Computed values

1. GaZnPdBa (space group R3m): LDA density of states N(E) averaged over approximately EF ± 0.2 eV 0.538 states/eV per atom, Fermi velocity averaged over the Fermi surface 5.504 10⁵ m/s
2. LiIr₂Zr (space group P4/mmm): MACE-MPA-0 (machine-learned potential) mean atomic volume 15 Å3/atom